DFT results

## Zn3GaRhO6 in R3m, no. 160
r2SCAN results
vibrational free energy (50 K): 67 meV/atom
vibrational free energy (100 K): 65 meV/atom
vibrational free energy (200 K): 56 meV/atom
vibrational free energy (298 K): 41 meV/atom
vibrational free energy (600 K): -44 meV/atom
vibrational free energy (1000 K): -212 meV/atom

## BaPdMoO6 in P312, no. 149
r2SCAN results
mean phonon frequency (Ba): 87 cm-1
mean phonon frequency (Pd): 250 cm-1
mean phonon frequency (Mo): 238 cm-1
mean phonon frequency (O): 429 cm-1

## Ag2Al2SeS3 in C2, no. 5
r2SCAN results
largest shear thickness coupling k2: 5.9 %
largest clamped film e31f: 0.37 C/m²
largest harvesting figure: 1.9 GPa

## K2Mn3S4 in P2/c, no. 13, T/K = 300
r2SCAN results
lattice thermal conductivity (a): 0.94 W/(m K)
lattice thermal conductivity (b): 1.5 W/(m K)
lattice thermal conductivity (c): 1.4 W/(m K)

## Ca3Ti2O7 in Cmcm, no. 63
HSE06 results
electronic permittivity: 4.48
refractive index: 2.12
birefringence: 0.033
reflectance below the gap: 0.128
electronic polarisability: 18.3 Å³ per formula unit
observed: Ca3Ti2O7 (Cmc21): refractive index 2.22 (at 589 nm, greatest principal value)

## trichloroborane (BCl3) in P63/m, no. 176
r²SCAN+rVV10 results
highest phonon frequency: 982 cm-1
highest longitudinal phonon frequency at gamma: 982 cm-1
mean phonon frequency: 307 cm-1
Debye temperature of the mean phonon frequency: 589 K
widest phonon gap: 447 cm-1
zero point energy: 57.1 meV/atom

## ErNiSi3 in Cmmm
r2SCAN results
mean phonon frequency (Er): 115 cm-1
mean phonon frequency (Ni): 226 cm-1
mean phonon frequency (Si): 297 cm-1

## rubidium germanium chloride (RbGeCl3) in P21/m, no. 11, holes
r²SCAN with spin–orbit coupling results
Seebeck coefficient at 900 K (doping 1e+18 per cm³): 789 μV/K
Seebeck coefficient at 900 K (doping 1e+19 per cm³): 590 μV/K
Seebeck coefficient at 900 K (doping 1e+20 per cm³): 392 μV/K
Seebeck coefficient at 900 K (doping 1e+21 per cm³): 192 μV/K

## chalcopyrite magnesium silicon nitride, electrons
r²SCAN with spin–orbit coupling results
Seebeck coefficient at 600 K (doping 1e+18 per cm³): -473 μV/K
Seebeck coefficient at 600 K (doping 1e+19 per cm³): -278 μV/K
Seebeck coefficient at 600 K (doping 1e+20 per cm³): -109 μV/K

## BaLaAgTe2Se in Cmcm, no. 63
r²SCAN+rVV10 results
isochoric specific heat at 298 K: 0.204 J/(g K)

## LiBeSb in P63mc
r2SCAN results
remark: signs depend on the cell's orientation
Pockels coefficient (r33): 3.24 pm/V
Pockels coefficient (r51): 0.90 pm/V
Pockels coefficient (r13): 0.45 pm/V

## Na2PtC2 in P-3m1
r2SCAN results
energy of formation: -0.14 eV/atom